GGA-PBEsol gives Al2 As5 Ga4 P1 (space group Cm, no. 8) (+3% biaxial strain in the (100) plane, other dimensions held) a hole effective mass (harmonic mean over directions) of 0.104 m_0, an elastic strain energy of 20.66 meV atom⁻¹ and a mean in-plane stress (negative in compression) of 4.720 GPa.

DFT-LDA predicts that a two-dimensional structure of Hf1 Se4 Zr1 (remark: doubtful: the gap is so narrow that the bands may be inverted) has a hole effective mass (harmonic mean over directions) of 0.152 m_0.

revTPSS gives Ge1 O4 Si1 (space group Cc, no. 9) (+1% biaxial strain in the (100) plane) (remark: doubtful) a hole effective mass (harmonic mean over directions) of 6.249 m_0.

GLLB-SC predicts that Ga3AlN4 (space group C2/m) (on the lattice of Sc3AlN4) has a hole effective mass (harmonic mean over directions) of 0.887 m_0.

PBEsol+U gives Ag1 La1 O6 Ti2 (space group P4/mmm, no. 123) (+1.2% biaxial strain in the (001) plane) (remark: doubtful) a hole effective mass (harmonic mean over directions) of 1.516 m_0.

TPSS gives Cs2SnI6 (cesium hexaiodostannate) (space group Fm-3m, no. 225) (-1.5% uniaxial strain along [111]) (remark: doubtful) a hole effective mass (harmonic mean over directions) of 0.997 m_0.

GGA-PBEsol predicts that Cd1 Hg1 S8 Zn6 (space group P3m1, no. 156) has a hole effective mass (harmonic mean over directions) of 0.449 m_0.

GLLB-SC gives tetragonal PTO (space group P4mm, no. 99) (at 16 GPa) a hole effective mass (harmonic mean over directions) of 0.496 m_0.

r²SCAN gives Ga8P3As5 (space group P2) (-0.75% uniaxial strain along [100]) a hole effective mass (harmonic mean over directions) of 0.179 m_0, an elastic strain energy of 0.542 meV atom⁻¹ and a σ_uniaxial (tensile > 0) of -1.011 GPa.

GGA-PBEsol gives La1 Lu1 Nb1 O8 Ta1 (space group P2, no. 3) (-2% biaxial strain in the (010) plane) a hole effective mass (harmonic mean over directions) of 1.963 m_0, an elastic strain energy of 10.70 meV atom⁻¹ and a mean in-plane stress (negative in compression) of -6.671 GPa.

GGA-PBE gives akimotoite (magnesium metasilicate) (space group R-3, no. 148) (-3% biaxial strain in the (0001) plane, other dimensions held) (remark: doubtful) a hole effective mass (harmonic mean over directions) of 2.770 m_0.

GGA-PBEsol predicts that Ga3P2As (space group P3m1) has a hole effective mass (harmonic mean over directions) of 0.165 m_0.